Compound	Space group	System	Theory	Result
Cs2Te2	Pbam	(110) face	r²SCAN+rVV10	surface formation energy 0.30 J m⁻²
AlSi6As	P3m1	-	DFT-r2SCAN	V/N 20.8 Å³ per atom
Pb2PoTe	Fd-3m	temperature: 300, bands: hse06, carriers: holes, doping: 19	phonons at Γ and the response to a field (r²SCAN+rVV10)	static dielectric constant εs (AMSET input) 429.5; effective PO phonon energy ħω_PO 13 meV
Rb2Zn3Te4	Ibam	-	DFT-r2SCAN	net spin moment 0.00 μB per atom